First-principles data

[PBEsol] α-Ta, +2% strain along the [001] axis, no transverse cell relaxation: ρ(300 K) = 13.7 μΩ-cm; vs observed: unstrained Ta (Im-3m): resistivity 13.5 μΩ cm (298 K)
[r2SCAN] C4 Ta1 Ti7 (R3m, no. 160) (remark: doubtful): ρ(300 K) = 60.1 μΩ-cm
[r2SCAN] ordered ScZn0.75Mg0.25 (R-3m, no. 166): ρ(300 K) = 33.7 μΩ-cm
[r2SCAN] CaPtNiGa2 (I-4m2): ρ(300 K) = 20.6 μΩ-cm
[PBEsol] Ca1 P1 Pt1 (P63/mmc, no. 194): ρ(300 K) = 27.1 μΩ-cm
[PBEsol] C1 Ga2 Ti6 (P-62m, no. 189): ρ(300 K) = 45.9 μΩ-cm
[r2SCAN] La3AuN3 (P4/mmm): ρ(300 K) = 25.9 μΩ-cm
[PBEsol] D03 Mg3Y: ρ(300 K) = 14.8 μΩ-cm